First-principles data

| Crystal | Case | Method | Remark | Square of the thickness-mode electromechanical coupling factor kt [%] |
|---|---|---|---|---|
| wurtzite AlN with Mg on 16.7% of the cation sites and Ti on 16.7% of the cation sites | (0001) film at -1% biaxial strain, one quasi-random Al32Mg8Ti8N48 cell | DFT (PBEsol) | the same calculation in r2SCAN+rVV10 missed its lab check | 9.0 |
| Ti-doped wurtzite Al0.67Sc0.33N with Ti on 6.25% of cation sites and charge-compensating vacancies on 2.08% of cation sites | zero external stress, random alloy modelled by one Al28Sc16Ti3N48 SQS | HSE06 hybrid DFT | the same calculation in r2SCAN+rVV10 missed its lab check | 26.8 |
| Ca/Hf co-substituted wurtzite AlN with cation-site fractions of 25% Ca and 25% Hf | zero external stress, random alloy modelled by one Al24Ca12Hf12N48 SQS | DFT (PBEsol) | the same calculation in r2SCAN+rVV10 missed its lab check | 28.5 |
| AlN (wurtzite), Sc content 50% of all cation sites, adjacent basal planes filled in turn by Sc | fully relaxed Al24Sc24N48 supercell | DFT (PBEsol) | the same calculation in r2SCAN+rVV10 missed its lab check | 14.1 |
| wurtzite ZnO with Li on 4.17% of the cation sites and In on 4.17% of the cation sites | stress-free, one quasi-random Zn44Li2In2O48 cell | r2SCAN meta-GGA | not checked against measurements | 9.2 |
| Mg/Zr co-substituted wurtzite AlN with cation-site fractions of 16.7% Mg and 16.7% Zr | (0001)-oriented film at +3% biaxial strain, single Al32Mg8Zr8N48 special quasirandom structure | r²SCAN+rVV10 | this method missed its lab check | 34.9 |
| Lu-doped wurtzite Al0.83Sc0.17N with Lu on 8.33% of cation sites | zero external stress, random alloy modelled by one Al36Sc8Lu4N48 SQS | HSE06 hybrid DFT | the same calculation in r2SCAN+rVV10 missed its lab check | 15.7 |
| wurtzite GaN with Zn on 6.25% of the cation sites and W on 2.08% of the cation sites | stress-free, one quasi-random Ga44Zn3WN48 cell | DFT-LDA | not checked against measurements | 1.7 |